Simulation summary

Calculations on Al,F-codoped t-Hf0.5Zr0.5O2 (P42/nmc) with 6.25% Al on the cation sublattice and 3.12% F on the anion sublattice (stress-free, one quasi-random Hf15Zr15Al2O62F2 cell) with DFT-LDA (remark: not checked against measurements) yield a mean optical permittivity of 5.20.
With transition-state theory with Eckart tunneling on r2SCAN-D4//ωB97X-D3(BJ), we obtain for the gas-phase proton-transfer reaction Si(CH3)4 + PH3 → CH3Si(CH3)2PH2 + CH4 (remark: the same calculation in ωB97M-V missed its lab check on rates) a log10 of the rate constant in cm³ molecule⁻¹ s⁻¹ (100 °C, high-pressure limit) of -50.2, a log10 of the rate constant in cm³ molecule⁻¹ s⁻¹ (200 °C, high-pressure limit) of -42.4, a log10 of the rate constant in cm³ molecule⁻¹ s⁻¹ (300 °C, high-pressure limit) of -37.2 and a log10 of the rate constant in cm³ molecule⁻¹ s⁻¹ (400 °C, high-pressure limit) of -33.5.
Calculations on an O-vacancy center plus extra N in the near-interface region of the Al2O3/Si(001) structure (0.2 Å into the amorphous Al2O3 from interface 1, the upper (001) face of Si against Al2O3) with HISS (remark: one site in one model; the same calculation in HSE06 missed its lab check) yield a transition level above valence band of Si (0/-1) of 0.18 eV.
Calculations on tetragonal (P42/nmc) Hf0.5Zr0.5O2 doped with Sr on 3.12% of the cation sites, with compensating vacancies on 1.56% and uncompensated vacancies on 3.12% of the O sites (stress-free, one quasi-random Zr16Hf15SrO61 cell) with DFT (PBEsol) (remark: not checked against measurements; the tetragonal cell is distorted, and is tetragonal only on average) yield a shortest edge of the pseudocubic cell of 5.084 Å, a middle edge of the pseudocubic cell of 5.087 Å and a longest edge of the pseudocubic cell of 5.136 Å.
Calculations on the Zr_Hf–N_O complex in ferroelectric orthorhombic hafnium oxide (charge 0, spin 1/2, on the O site with 3 Hf at a mean 2.10 Å, about C1 symmetry, nucleus: Zr with 6 O at 2.04 to 2.24 Å and 1 N at 2.19 Å, part of the defect, 2.19 Å from the atom with the most spin) with PBEsol on HSE06 geometries (remark: the isotropic part is numerically unsure by about 3 MHz; the electron may be partly the host's own; the isotropic part lacks core polarization) yield an isotropic ⁹¹Zr hyperfine coupling a of 7.04 MHz.
With optB88-vdW//rev-vdW-DF2, we obtain for the reaction Ir(CH2CHCH2)3* → Ir(CH2CHCH2)2(CH2CHCH)* + H* on Ir(111) precovered with 5.6 CO per nm² (1.61 nm² cell) (remark: the same calculation in rev-vdW-DF2 missed its lab check on clean surfaces' barriers; the barrier may be too high, as the path starts above the reactants' lowest state; the clean surface was searched harder than the layer; it binds differently on the clean surface) an energy of the transition state less that on the clean surface, both relative to the gas of 0.63 eV.
With r2SCAN meta-GGA, we obtain for an O atom (bonded to 2 Ga and 1 Zn at 1.81 to 1.89 Å) in amorphous Ga-Zn-O with Ga:Zn = 1:2 (defect-free, quenched sample 7) (remark: such values missed their lab check; a learned potential made the glass) a quadrupole coupling C_Q of ¹⁷O of 5.07 MHz and a field-gradient asymmetry η of 0.55.
With HSE06 ΔSCF on r2SCAN+rVV10 geometries, we obtain for a Si atom (bonded to 3 C and N) of intact adsorbed SiMe3(NMe2) on bare β-Si3N4(10-10) (coverage 0.76 per nm²) (remark: its lab check passed, but had no case like this; a bond of the surface opens) a core-level Si 2p3/2 binding energy (from the vacuum level of the adsorbate-free surface, calibrated to one measured line) of 107.25 eV and a core-level Si 2p3/2 binding-energy shift (relative to the substrate's own line) of -0.19 eV.
Calculations on an ordered monolayer of the sulfonic acid C10H5F17O3S (R-SO3H → RSO3* + H*, R = 1H,1H,2H,2H-perfluorodecyl, H* on a surface anion) on adsorbate-free anatase TiO2(101) (2.07 molecules per nm², 2 per cell) with rev-vdW-DF2 yield a number of gauche bonds in the tails of 1 per cell, a mean number of bonds to the surface of 2 per molecule and a mean bond length from the molecule's O to the surface's Ti of 2.13 Å.
With binary-encounter-Bethe (BEB) theory on G0W0 levels//ωB97X-D3(BJ), we obtain for gaseous GaMe2(OPh) (name: dimethyl(phenoxo)gallium) (remark: not checked against measurements) a total electron-impact ionization cross section at 70 eV of 25.4 Å², a total electron-impact ionization cross section at 100 eV of 24.8 Å², a total electron-impact ionization cross section at 200 eV of 19.9 Å², a total electron-impact ionization cross section at 500 eV of 11.9 Å² and a total electron-impact ionization cross section at 1000 eV of 7.34 Å².
Calculations on NH3(ads) on NH-precovered Ru(10-15) with a NH areal density of 8.9 × 10^14 cm⁻² (1.35 nm² cell) with optB88-vdW//rev-vdW-DF2 (remark: the same calculation in rev-vdW-DF2 missed its lab check on clean surfaces) yield an adsorption energy (negative if bound) of -0.85 eV and a change in adsorption energy from the clean surface (positive if weaker) of 0.48 eV.
With HSE06-D3(BJ)//r2SCAN+rVV10 with a ωB97M-V cluster correction, we obtain for the etch step (*O)3Si(CH3) + HF(g) + HF(g) → (*O)2SiF(CH3) + *OH + HF(g) (HF breaking the Si-O back bond, with a second HF as the proton's relay) on Si-CH3-terminated α-cristobalite SiO2(101) at 4.9 groups nm⁻² (1.63 nm² cell) (remark: r2SCAN+rVV10 missed its lab check on barriers; a higher saddle may lie on the way; the saddle covers only a later part of the step; the saddle covers only part of the step) a reverse barrier (from the adsorbed products) of 0.07 eV.
With r2SCAN meta-GGA, we obtain for an In atom (with a share of the trapped electrons; neighbours O at 2.16, 2.22 and 2.25 Å; H at 2.29 Å; nearest metal Zn at 2.95 Å; 1.82 Å from the defect) at an O vacancy holding one H (charge -1; as H on metal; the missing O was bonded to 3 In and 1 Zn; nearest metals In at 1.8 Å, In at 2.2 Å, Zn at 2.2 Å, In at 2.3 Å and Zn at 3.7 Å) in amorphous In-Ga-Zn oxide (In:Ga:Zn = 2:1:2) (remark: not checked against measurements; a learned potential made the glass; it may ionize in a larger cell; metals trap two of the electrons, and in HSE06 such forms are almost never as stable as charge +1; without the cell's charged background, about 0.2 eV higher per unit of positive charge; with the core hole its sign may differ) an initial-state In 1s binding-energy shift (relative to its element's mean in the defect-free film) of 0.29 eV and an initial-state In 1s binding-energy shift (relative to the same atom without the defect) of 0.07 eV.
With rev-vdW-DF2, we obtain for an ordered monolayer of the amine C8H19N (R-NH2 → RNH2*, R = octyl) on uncoated AlN(10-10) substrate (remark: not checked against measurements; a small difference, which magnifies errors; at one density or more, protons moved, so the layer isn't quite the equation's product) a reaction energy per added molecule (on going from 2.59 to 3.24 per nm², negative if favourable) of -3.0 eV and a reaction energy per added molecule (on going from 3.24 to 4.32 per nm², negative if favourable) of -2.8 eV.
With ωB97M-V/SMD//B3LYP-D4, we obtain for the initial TS of Si–Ge bond oxidation in SiH2(GeH3)–GeH3 (SiGe cluster model) by HO2⁻ in aqueous solution (1 further explicit water, etchant at 1 mol/L, multistep oxidation; at this point: Si-O forms) a Si-Ge Wiberg bond order (bond to the leaving group) of 0.98, an intrinsic atomic orbital charge on the central Si of 0.34 e, an intrinsic atomic orbital charge on the leaving Ge of 0.22 e and a Si-O Wiberg bond order (forming bond) of 0.10.
With ωB97M-V/SMD//B3LYP-D4 with no outer waters, we obtain for [Si(C3H2O4)2(OH)2]²⁻ in aqueous solution (octahedral, singlet, ligand bound by 4 carboxyl O; ligand, in any protonation state: malonate) a HOMO energy of -9.946 eV, a LUMO energy (may be a diffuse state) of 0.878 eV, a continuum solvation energy of -730.1 kJ/mol and a dipole moment (about the center of mass) of 5.93 D.
With HSE06 hybrid DFT, we obtain for the Ge_Ga–Ca_Ga complex in β-gallium oxide (C2/m) (charge +1, spin 1/2, on the Ga site with 4 O at a mean 1.84 Å and the Ga site with 6 O at a mean 2.00 Å, about C1 symmetry, nucleus: Ga with 6 O at 1.93 to 2.07 Å, 2.07 Å from the atom with the most spin) (remark: the isotropic part lacks core polarization) a principal ⁶⁹Ga hyperfine value (smallest in size) of -43.3 MHz, a principal ⁶⁹Ga hyperfine value (middle in size) of -44.1 MHz and a principal ⁶⁹Ga hyperfine value (largest in size) of -45.4 MHz.
With r2SCAN on PBEsol geometries, we obtain for randomly distributed substitutional F on W sites in cubic tungsten (W) (Im-3m) (3.0 per 100 lattice sites) (remark: many defects may have changed form on relaxing) a rough share of the projected density of states at the Fermi level (on W) of 99 % and a rough share of the projected density of states at the Fermi level (on F) of 1 %.
Calculations on a shorted capacitor of polar (Pca21) Hf0.5Zr0.5O2 (001) between Pd(110) electrodes (8 cation planes thick, ordered alloy, fcc Pd strained to fit the film, abrupt single-domain model, polarization counted from cubic fluorite, polarized from bottom to top, with one O moved from the film's outermost layer into the electrode at the top interface, one per 79 Å², neutral cell) with PBEsol on r2SCAN+rVV10 geometries (remark: the same calculation in r2SCAN+rVV10 missed its lab check; an electrode reconstructed; the defect may be spread over several sites) yield an energy to move that O into the electrode of 3.46 eV.
Calculations on the Al_La defect in hexagonal lanthanum oxide (P-3m1) (charge -1, Cs but nearly C3v symmetry, local vibrational mode: the 2nd highest of 4) with r2SCAN meta-GGA (remark: its lab check passed, but had no case like this) yield a harmonic wavenumber of 683 cm-1.
Calculations on La at an W site in a-W2C (mean over sites) with PBEsol on r2SCAN geometries (remark: not checked against measurements; a learned potential made the glass; some hops differ from the host atom's; only 2 sites gave a value; sites were chosen for an easy hop of the host's atom) yield a binding energy to a neighbouring W vacancy (positive if they attract) of 1.49 eV.
Calculations on substitutionally Cl-doped MgZnO2 (Pmc21, 6.25% of O sites, 2.6×10²¹ cm⁻³) (ordered alloy, periodic array of neutral dopants, site beside 2 Mg and 2 Zn, at the undoped r2SCAN lattice, site symmetry m, no spin-orbit coupling) with HSE06 on r2SCAN geometries (remark: not checked against measurements; another form is close in energy, and other methods may prefer it) yield a number of free electrons per dopant of 1.
With LAK on r2SCAN geometries, we obtain for an O atom (bonded to 1 In and 3 Ga; 4.00 Å from the defect) at an O vacancy (charge +2; the missing O was bonded to 2 In and 2 Ga; nearest metals Ga at 2.2 Å, In at 2.4 Å, In at 2.5 Å, Ga at 3.0 Å and Ga at 3.3 Å) in a-In–Ga–Zn–O with cation ratio In:Ga:Zn = 2:3:1 (remark: such values missed their lab check; a learned potential made the glass) a quadrupole coupling C_Q of ¹⁷O of 2.72 MHz.
Calculations on Si3Ge (P-4m2) with Pb on 6.25% of the Ge sites (7.5×10²⁰ cm⁻³) (ordered alloy, periodic array of neutral dopants, at the undoped r2SCAN lattice, no spin-orbit coupling) with TASK on r2SCAN geometries (remark: not checked against measurements) yield a number of free carriers per dopant in the host's bands of 0.00.